DFT results

Calculations on a Ti atom (bonded to 5 N at 2.05 to 2.15 Å and 1 O at 2.16 Å; bonded to the added O; in the electrode's outer plane) at interstitial O (2.1 Å into the monoclinic HfO2(010) from the electrode's outer plane) in a stack of TiN(001)–monoclinic HfO$_2$(010)–TiN(001) sandwich structure with r2SCAN ΔSCF (remark: atoms' shifts narrowly missed their lab check; one small model of the interface; the stack has a lower, rebuilt form; includes a wider rearrangement of the stack; atoms move off their sites) yield a ΔBE (Ti 2p, same atom, with defect minus without) of -0.02 eV.
With r2SCAN ΔSCF, we obtain for a missing Ti atom next to F incorporated on the O sublattice in anatase (TiO$_2$) (charge -3, atom: Ti with 5 O at 1.81 to 2.15 Å and 1 F at 1.97 Å, 2.0 Å from the defect) (remark: such values missed their lab check, which had only other elements) a Ti 2p core-level shift relative to the perfect crystal of -0.31 eV, an initial-state contribution to the Ti 2p core-level shift relative to the perfect crystal of -0.45 eV and a screening contribution to the Ti 2p binding-energy shift with respect to the pristine crystal of 0.14 eV.